Simulation summary

* clean W(110) vs. a-Si3N4, σ(NH2) = 4.3 nm⁻², σ(NH) = 4.3 nm⁻², initial uptake of MoCl5 after the inhibitor 3-hexyne (100 Pa; a full layer wherever it stays), precursor at 10 Pa: transition-state theory on optB88-vdW//r2SCAN+rVV10 (no better than guessing on published processes) (remark: r2SCAN+rVV10 missed its lab check on sticking probabilities; first steps on ideal surfaces, not a film's selectivity; one patch of a glass that a learned potential made; the limits are for a further step that takes 1 s or no time; the slab has a lower form; this approach missed its lab check on selectivity; uptake on Si3N4 may be too high; uptake on W(110) is rough) lower estimate of log10 of the relative uptake rate, W(110) vs. Si3N4, at T = 250 °C -21.6, lower estimate of log10 of the relative uptake rate, W(110) vs. Si3N4, at T = 400 °C -20.7, lower estimate of log10 of the relative uptake rate, W(110) vs. Si3N4, at T = 550 °C -19.7, upper bound for the uptake rate on W(110) relative to that on Si3N4, as log10, at 250 °C 0.0, upper bound for the uptake rate on W(110) relative to that on Si3N4, as log10, at 400 °C -9.2, upper bound for the uptake rate on W(110) relative to that on Si3N4, as log10, at 550 °C -7.9